Calculated properties

LDA run on silver nitrite [Imm2], 2D slab, number of layers: 2 finished: E_vac − E_CBM = 5.95 eV